Simulation summary

Co(0001) on Si2N2O(110) (sinoite structure)
functional: r²SCAN+rVV10
remark: this method failed its lab check
work of interfacial separation per unit area: 2.05 J/m2
work of adhesion (limited to the metal's work of cohesion): 2.05 J/m2
Young contact angle θY: 101 degrees

W(110)/MoC(10−10) (tungsten carbide structure) interface
functional: r²SCAN+rVV10
work of interfacial separation per unit area: 6.13 J/m2
work of adhesion (limited to the metal's work of cohesion): 6.13 J/m2
Young contact angle θY: 56 degrees
separation between the metal and substrate slabs: 1.56 Å

Zr(0001)/B-terminated ZrB2(0001) (aluminium diboride structure) interface
functional: r²SCAN+rVV10
work of interfacial separation per unit area: 8.29 J/m2
work of adhesion (limited to the metal's work of cohesion): 3.90 J/m2
Young contact angle θY: 0 degrees
separation between the metal and substrate slabs: 1.71 Å

Li(110)/B-terminated YB2(0001) (aluminium diboride structure) interface
functional: r²SCAN+rVV10
work of interfacial separation per unit area: 3.96 J/m2
work of adhesion (limited to the metal's work of cohesion): 1.10 J/m2
Young contact angle θY: 0 degrees
separation between the metal and substrate slabs: 1.42 Å

film of rhombohedral MoS2(0001) on tetragonal BaTiO3(100)
functional: r²SCAN+rVV10
interface separation energy: 0.53 J/m2
minimum interfacial distance: 2.83 Å
interface dipole: -0.28 eV

film of orthorhombic IrSi(011) on orthorhombic InPO4(010)
functional: r²SCAN+rVV10
remark: this method failed a lab check: work of separation
interface separation energy: 1.64 J/m2

film of rhombohedral CdCN2(01-12) on rhombohedral Sb2Te3(0001)
functional: r²SCAN+rVV10
interface separation energy: 0.41 J/m2
minimum interfacial distance: 3.08 Å
interface dipole: 0.36 eV

film of C15 YPt2(100) on fcc Co(100)
functional: r²SCAN+rVV10
interface separation energy: 3.31 J/m2
minimum interfacial distance: 2.50 Å
ΔΦ (YPt2 relative to Co): -0.05 eV